Simulation summary

Q: What does r²SCAN+SOC give for a substitutional zirconium impurity at the titanium site (ZrTi) in Zn3Ti3N (#227) (1 in 12)?
A: The substitutional energy is 0.12 eV.

Task: estimate the GGA-PBEsol result for a substitutional nitrogen impurity at the oxygen site (NO) (site 1 of 3) in MgO (#72) (1 in 24).
Answer: substitutional energy 5.93 eV

Task: estimate the GGA-PBEsol result for Si substituting for C (next to 2 Ta and 4 Ti) in Ti5Ta3C4 (Cm) (1 in 8).
Answer: substitutional energy 3.31 eV

Task: estimate the PET-OMat-S (machine-learned potential) result for Co substituting for Cu in Ni2CuIn2 (P-3m1) (1 in 6).
Answer: substitutional energy 0.60 eV

Q: What does vdW-DF-C09 give for a substitutional sulfur impurity at the selenium site (SSe) (site 1 of 3) in Zr4MgSe8 (#12) (1 in 16) (remark: doubtful: it includes the strain energy of another functional's geometry)?
A: The substitutional energy is -0.65 eV.

Task: estimate the r²SCAN result for Au substituting for Cu (7-fold site) in SrHfCu4Al2 (P-6m2) (1 in 16).
Answer: substitutional energy -0.83 eV

Q: What does HSE give for Ti substituting for Bi in CsLi2BiBr6 (R-3) (1 in 4)?
A: The substitutional energy is -2.70 eV.

Q: What does HSE give for Ti substituting for Zr in Zr2Pd9Ge (P4/mmm) (1 in 4)?
A: The substitutional energy is 0.95 eV.

Task: estimate the OFR2 result for W substituting for Sc (5-fold site) in Sc8Ru2Al (Cm) (1 in 24) (remark: doubtful: it includes the strain energy of another functional's geometry).
Answer: substitutional energy 1.86 eV

Q: What does GGA-PBEsol give for a substitutional potassium impurity at the lanthanum site (KLa) in Bi5TiLa3 (#193) (1 in 12)?
A: The substitutional energy is 1.86 eV.

Q: What does r²SCAN give for Sn substituting for Ta (site 2 of 2) in 6R-TaS2 (R3m) (1 in 8) (remark: doubtful: it includes the strain energy of another functional's geometry)?
A: The substitutional energy is 4.25 eV.

Q: What does vdW-DF3-opt2 give for a substitutional tungsten impurity at the zirconium site (WZr) in GaZr2Sb3 (#115) (1 in 8) (remark: doubtful: it includes the strain energy of another functional's geometry)?
A: The substitutional energy is 2.73 eV.